DFT results

Task: estimate the LDA result for Cu1 Sc2 Tc1 (Fm-3m) (compare: elements).
Answer: volume in LDA 15.71 Å³ per atom and formation energy in LDA -0.261 eV per atom

Task: estimate the LDA result for Ba8Fe7GaSi4O28 (P2) (compare: mixture).
Answer: volume in LDA 14.85 Å³ per atom, formation energy in LDA -2.550 eV per atom and largest moment on an atom in LDA 3.13 μB

Measurements on O12 W3 Y2 (Pbcn) find a formation enthalpy of -4740 kJ/mol.
Q: What does LDA give for O12 W3 Y2 (P-1) (compare: structure)?
A: The volume in LDA is 15.77 Å³ per atom and the formation energy in LDA is -2.892 eV per atom.

Q: What does LDA give for ordered NiIn₀.₅Ga₀.₅ (Pmm2) (compare: mixture)?
A: The volume in LDA is 14.85 Å³ per atom and the formation energy in LDA is -0.300 eV per atom.